Simulation summary

PBEsol gives Sn incorporated on the Ga sublattice (SnGa) (site 2 of 3) in Sr2Ga3Al (P-6m2, hexagonal) (1-in-12 replacement) (remark: doubtful) a substitution energy of -0.3 eV. AM05 predicts that In incorporated on the Pd sublattice (InPd) (next to 3 Al and 8 Mg) in Mg4Pd2GaAl (P-6m2, hexagonal) (1-in-8 replacement) (remark: doubtful: it includes the strain energy of another functional's geometry) has a substitution energy of 2.1 eV. PBEsol predicts that Bi incorporated on the As sublattice (BiAs) in Sc2AsSb (P4/mmm, tetragonal) (1-in-8 replacement) has a substitution energy of 1.0 eV. WC predicts that Ta incorporated on the Nb sublattice (TaNb) in potassium metaniobate (KNbO3) (Amm2, orthorhombic) (1-in-8 replacement) (remark: doubtful: it includes the strain energy of another functional's geometry) has a substitution energy of -0.8 eV. r2SCAN gives Zn incorporated on the Ga sublattice (ZnGa) in CuCd2GaS4 (Cm, monoclinic) (1-in-4 replacement) a substitution energy of 0.0 eV. HSE06 predicts that Ag substituting for Nb in Nb2C (P-3m1) (1 in 18) has a substitution energy of 3.5 eV. r2SCAN predicts that As substituting for Sb in Ti10Al3Sb3 (P-62m) (1 in 6) has a substitution energy of -1.0 eV. HSE06 predicts that S substituting for Te in SrPdTe (P63/mmc) (1 in 18) has a substitution energy of 0.2 eV. vdW-DF3-opt1 predicts that Na incorporated on the Zr sublattice (NaZr) in CdI2-type zirconium(IV) telluride (1-in-9 replacement) has a substitution energy of 2.6 eV. SOGGA gives In substituting for Al (next to 3 Ag, 6 Al and 3 Cu) in Ag2CuAl4 (R3m) (1 in 16) (remark: doubtful: it includes the strain energy of another functional's geometry) a substitution energy of 0.5 eV. BLYP predicts that I incorporated on the Se sublattice (ISe) in BeZnSe2 (P-4m2, tetragonal) (1-in-16 replacement) (remark: doubtful: it includes the strain energy of another functional's geometry) has a substitution energy of 3.0 eV. r2SCAN predicts that Sb incorporated on the Ge sublattice (SbGe) in BaZrGeO5 (C2/c, monoclinic) (1-in-4 replacement) has a substitution energy of 2.8 eV. r²SCAN+SOC predicts that Ag incorporated on the Ir sublattice (AgIr) in TiIrAl5 (P4/mmm, tetragonal) (1-in-4 replacement) (remark: doubtful) has a substitution energy of 3.3 eV. r²SCAN+rVV10 gives Ga incorporated on the Nb sublattice (GaNb) in ζ-diniobium pentoxide (1-in-8 replacement) (remark: doubtful: it includes the strain energy of another functional's geometry) a substitution energy of 7.6 eV. r²SCAN+rVV10+SOC gives Ag incorporated on the Mg sublattice (AgMg) in BaCa2Mg2Sn2 (R-3m, rhombohedral) (1-in-8 replacement) (remark: doubtful: it includes the strain energy of another functional's geometry) a substitution energy of -0.3 eV. PBEsol predicts that substitutional In (InNi) in face-centered cubic nickel (1-in-27 replacement) has a substitution energy of 0.3 eV. PBEsol gives Mg incorporated on the Ca sublattice (MgCa) in CaCu3Se3 (R-3, rhombohedral) (1-in-4 replacement) a substitution energy of 1.8 eV. r²SCAN+D3(BJ) predicts that Ga incorporated on the Zn sublattice (GaZn) in Cu2ZnO4 (I4_1/amd, tetragonal) (1-in-4 replacement) (remark: not the ground state) has a substitution energy of -1.6 eV. PBEsol predicts that Au incorporated on the Pd sublattice (AuPd) (next to 8 Pd and 4 Ti) in ScTiPd6 (P4/mmm, tetragonal) (1-in-24 replacement) (remark: doubtful) has a substitution energy of -0.1 eV. PBEsol gives Si incorporated on the As sublattice (SiAs) (site 2 of 3) in Ga6As5Sb (Pmm2, orthorhombic) (1-in-20 replacement) (remark: doubtful) a substitution energy of 1.0 eV. r2SCAN predicts that Bi incorporated on the Te sublattice (BiTe) in Cu2CdSiS2Te2 (Fmm2, orthorhombic) (1-in-8 replacement) has a substitution energy of 1.5 eV. mBEEF gives Sc incorporated on the Hf sublattice (ScHf) in hafnium(IV) telluride (HfTe2) (P6_3mc, hexagonal) (1-in-8 replacement) (remark: doubtful: it includes the strain energy of another functional's geometry) a substitution energy of -0.7 eV. PBEsol gives Sn incorporated on the Ga sublattice (SnGa) in Co2Ga2Ge (P-3m1, trigonal) (1-in-12 replacement) a substitution energy of 0.5 eV. r2SCAN predicts that Nb incorporated on the Ta sublattice (NbTa) in wolframite indium orthotantalate (P2/c, monoclinic) (1-in-4 replacement) has a substitution energy of 0.7 eV.